First-principles data

With r²SCAN+rVV10, we obtain for Hf₀.₅Zr₀.₅O₂ (Pca2₁) doped with Ti at 6.25% of the cation sublattice ((111) growth plane, -1% biaxial strain, disorder represented by a single quasi-random Hf₁₅Zr₁₅Ti₂O₆₄ supercell) a mean BEC of Ti of 5.21 e, a mean BEC of Hf of 5.27 e, a mean BEC of Zr of 5.35 e and a mean BEC of O of -2.65 e. Calculations on HfO₂ (Pca2₁) doped with Ti at 6.25% of the cation sublattice ((001) growth plane, +1% biaxial strain, disorder represented by a single quasi-random Hf₃₀Ti₂O₆₄ supercell) with r²SCAN+rVV10 yield a mean BEC of Ti of 5.22 e, a mean BEC of Hf of 5.23 e and a mean BEC of O of -2.61 e.